With r2SCAN with spin–orbit coupling, we obtain for positive charge carriers (holes) in Ga2S3 (space group No. 8) a 300 K Seebeck coefficient when doped to 1e+18 carriers per cubic centimeter of 632 μV/K, a 300 K Seebeck coefficient when doped to 1e+19 carriers per cubic centimeter of 433 μV/K, a 300 K Seebeck coefficient when doped to 1e+20 carriers per cubic centimeter of 236 μV/K and a 300 K Seebeck coefficient when doped to 1e+21 carriers per cubic centimeter of 62 μV/K.

With r2SCAN with spin–orbit coupling, we obtain for conduction electrons in Al2Ge2O7 (space group No. 15) a 300 K Seebeck coefficient when doped to 1e+18 carriers per cubic centimeter of -377 μV/K, a 300 K Seebeck coefficient when doped to 1e+19 carriers per cubic centimeter of -189 μV/K and a 300 K Seebeck coefficient when doped to 1e+20 carriers per cubic centimeter of -57 μV/K.

With HSE06 with spin–orbit coupling, we obtain for electrons in CsCu2ICl2 (space group P21/m) a 300 K Seebeck coefficient when doped to 1e+18 carriers per cubic centimeter of -375 μV/K, a 300 K Seebeck coefficient when doped to 1e+19 carriers per cubic centimeter of -187 μV/K and a 300 K Seebeck coefficient when doped to 1e+20 carriers per cubic centimeter of -56 μV/K.

With r2SCAN with spin–orbit coupling, we obtain for positive charge carriers (holes) in Au7IP10 (space group No. 162) (remark: The undoped crystal's own electrons and holes change the coefficient by 10 μV/K or more up to 10¹⁸ per cm³ at 600 K and up to 10¹⁹ at 900 K, and the second set's often at heavier doping and lower temperature too. Those values, of which some even have their sign reversed, hang on the gap, and on giving electrons and holes the same relaxation time. r2SCAN usually makes a gap too narrow. HSE06 gives these bands a gap of 0.83 eV) a 300 K Seebeck coefficient when doped to 1e+18 carriers per cubic centimeter of 615 μV/K, a 300 K Seebeck coefficient when doped to 1e+19 carriers per cubic centimeter of 417 μV/K, a 300 K Seebeck coefficient when doped to 1e+20 carriers per cubic centimeter of 223 μV/K and a 300 K Seebeck coefficient when doped to 1e+21 carriers per cubic centimeter of 50 μV/K.

With r2SCAN with spin–orbit coupling, we obtain for holes in Bi3SeS3 (space group P21/m) (remark: The undoped crystal's own electrons and holes change the coefficient by 10 μV/K or more up to 10²¹ per cm³ at 300 K, up to 10²¹ at 600 K and up to 10²¹ at 900 K, and the second set's often at heavier doping and lower temperature too. Those values, of which some even have their sign reversed, hang on the overlap, and on giving electrons and holes the same relaxation time. r2SCAN can close a real gap. HSE06 gives these bands no gap) a 300 K Seebeck coefficient when doped to 1e+18 carriers per cubic centimeter of -3 μV/K, a 300 K Seebeck coefficient when doped to 1e+19 carriers per cubic centimeter of -3 μV/K, a 300 K Seebeck coefficient when doped to 1e+20 carriers per cubic centimeter of -3 μV/K and a 300 K Seebeck coefficient when doped to 1e+21 carriers per cubic centimeter of -9 μV/K.

With r2SCAN with spin–orbit coupling, we obtain for conduction electrons in AgCs2S4Ta (space group No. 70) a 300 K Seebeck coefficient when doped to 1e+18 carriers per cubic centimeter of -648 μV/K, a 300 K Seebeck coefficient when doped to 1e+19 carriers per cubic centimeter of -450 μV/K, a 300 K Seebeck coefficient when doped to 1e+20 carriers per cubic centimeter of -259 μV/K and a 300 K Seebeck coefficient when doped to 1e+21 carriers per cubic centimeter of -94 μV/K.

Calculations on positive charge carriers (holes) in Ba2O7Ta2 (space group No. 12) with HSE06 with spin–orbit coupling yield a 300 K Seebeck coefficient when doped to 1e+18 carriers per cubic centimeter of 693 μV/K, a 300 K Seebeck coefficient when doped to 1e+19 carriers per cubic centimeter of 495 μV/K, a 300 K Seebeck coefficient when doped to 1e+20 carriers per cubic centimeter of 299 μV/K and a 300 K Seebeck coefficient when doped to 1e+21 carriers per cubic centimeter of 120 μV/K.

With r2SCAN with spin–orbit coupling, we obtain for positive charge carriers (holes) in monoclinic P4Ru (remark: The undoped crystal's own electrons and holes change the coefficient by 10 μV/K or more up to 10¹⁹ per cm³ at 900 K, and the second set's often at heavier doping and lower temperature too. Those values hang on the gap, and on giving electrons and holes the same relaxation time. r2SCAN usually makes a gap too narrow. HSE06 gives these bands a gap of 1.49 eV) a 300 K Seebeck coefficient when doped to 1e+18 carriers per cubic centimeter of 598 μV/K, a 300 K Seebeck coefficient when doped to 1e+19 carriers per cubic centimeter of 402 μV/K, a 300 K Seebeck coefficient when doped to 1e+20 carriers per cubic centimeter of 218 μV/K and a 300 K Seebeck coefficient when doped to 1e+21 carriers per cubic centimeter of 77 μV/K.